[HSE06] Au5In6Sb4 (P1, triclinic), Cd_In (site 5 of 6), 1 in every 12 substituted: density of states within about 0.4 eV of the Fermi energy = 0.314 states/eV per atom
[PET-OMAD-S (machine-learned potential)] Mg4YPt2(001) (P4_2/mnm, tetragonal), 6.7 Å thin film: surface energy σ = 1.09 J m⁻²
[PET-MAD-S 1.6 (machine-learned potential)] Sc3Ru2Ga (P4/mmm): G_Hill = 60.23 GPa, aggregate Young's modulus Y (VRH) = 153.5 GPa, elastic tensor component C11 = 222.2 GPa, elastic tensor component C12 = 54.46 GPa, elastic tensor component C13 = 67.98 GPa, elastic tensor component C33 = 193.5 GPa
[SG4] Au2AgZn (P4/mmm, tetragonal), neutral N_i, supercell size: 32 atoms, reference: pure elements (remark: doubtful: it includes the strain energy of another functional's geometry): E_form = 2.71 eV
[PBEsol] ScZrRh2(110) (Fm-3m, cubic), 4.6 Å thin film: density of states within about 0.2 eV of the Fermi energy = 0.754 states/eV per atom
[SOGGA] MgCu5, slab cut parallel to the (110) plane, approximately 10 Å thick, {311} in cubic notation, with palladium replacing the outermost copper (remark: doubtful): density of states within about 0.2 eV of the Fermi energy = 0.360 states/eV per atom
[r²SCAN] EuBi2O4Br (P4/mmm), Y substituting for Eu, 1 in 4: density of states within about 0.4 eV of the Fermi energy = 0.099 states/eV per atom, near-E_F spin polarization = 96.23 %, total magnetization of the cell = 18 μB, maximum local spin moment = 6.063 μB
[v2-sregTM] L12 Co3Pd(111), 8.3 Å thin film: work function Φ = 4.97 eV
[PBEsol] Ga3Al3P4As2 (P3m1, trigonal), neutral v_Al (site 3 of 3), 48-atom simulation cell (remark: doubtful: the moment doesn't fit the electron count, so bands are partly filled on this k-mesh): computed largest E_g near the Fermi energy = 0.767 eV, computed highest occupied to lowest unoccupied eigenvalue gap = 0.000 eV
[HSE06] LaAl2SnSi (Cmcm, orthorhombic) (remark: doubtful: the cell and its end members may not have kept one structure): alloy formation enthalpy from the I4/mmm parent compounds LaAl2Si2 and LaAl2Sn2 = 32.76 meV/atom
[r²SCAN] Pt2CuGa (Fmmm, orthorhombic): volume = 14.0 Å3/atom
[HSE06] Mo2IrCo(110) (P4/mmm, tetragonal), 3.8 Å thin film: work function Φ = 4.48 eV
[r²SCAN] LaPd4P2 (P42/mnm), Te substituting for P, 1 in 8: density of states within about 0.4 eV of the Fermi energy = 0.604 states/eV per atom
[PBEsol] Hf2ZrCoCu2Al3(010) (Amm2, orthorhombic), 11.1 Å thin film: surface energy σ = 2.20 J m⁻²
[PBEsol] Ac2CoCuO6 (C2/m, monoclinic), neutral v_Co, supercell size: 40 atoms, reference: pure elements: E_form = 3.75 eV
[optB88-vdW] Sr2PtAl (R3m), (11-20) surface, 6.5 Å film: work function Φ = 2.97 eV
[PBEsol+DMFT] FePtCu2 (P4mm, tetragonal), neutral v_Pt, 32-atom simulation cell: highest long-lived on-site d-electron moment in the paramagnetic (PM) phase = 2.499 μB, largest equal-time local magnetic moment of any d shell = 2.734 μB
[r²SCAN] NiFe2Se4 (C2/m), (001) surface, 10.4 Å film (remark: doubtful): density of states within about 0.2 eV of the Fermi energy = 0.485 states/eV per atom, near-E_F spin polarization = 7.50 %, maximum local spin moment = 3.399 μB
[vdW-DF3-opt2] CaAg2ZnF8 (C2/m, monoclinic) (remark: doubtful: it includes the strain energy of another functional's geometry): formation energy per atom = -2.14 eV atom⁻¹
[HSEsol] Cs2AgAuCl2Br4(100) (I4/mmm, tetragonal), 15.1 Å thin film: conduction band minimum below the vacuum level = 5.04 eV
[HISS] Li3AcP2 (P-3m1, trigonal): G_Hill = 44.52 GPa, aggregate Young's modulus Y (VRH) = 106.5 GPa, elastic tensor component C11 = 122.6 GPa, elastic tensor component C12 = 23.74 GPa, elastic tensor component C13 = 23.06 GPa, elastic tensor component C33 = 140.6 GPa
[WC] HoAu2 (I4/mmm): magnetic moment per atom = 1.21 μ_B/atom
[PBEsol] ScZrRuCo(110) (F-43m, cubic), 6.7 Å thin film: work function Φ = 4.24 eV
[vdW-DF2] Zr8Sn2C4SbAs (Imm2): density of states within about 0.4 eV of the Fermi energy = 0.427 states/eV per atom